formula, space group, functional, real part of the dielectric constant at a wavelength of 633 nm, Im(ε) at 633 nm
rhombohedral intermetallic CaCu5, "R32, No. 155", r²SCAN, -6.0, 9.8
CaAgSi, P-6m2, r²SCAN, -0.80, 19
tetragonal intermetallic NaSr2, "I4/mmm, No. 139", r²SCAN, -7.2, 3.0
tetragonal intermetallic NbMnAu2, "P4/mmm, No. 123", r²SCAN, -5.7, 18
tetragonal AsLaNiPdSb, "P4/nmm, No. 129", r²SCAN, 2.1, 15
orthorhombic intermetallic CoGaAl, "Pnma, No. 62", r²SCAN, 1.2, 13
orthorhombic hafnium zirconium carbide (Hf2ZrC3), "Pnma, No. 62", r²SCAN, 3.3, 15
tetragonal intermetallic Nb3Pd2Cu, "P4/mmm, No. 123", r²SCAN, -14, 20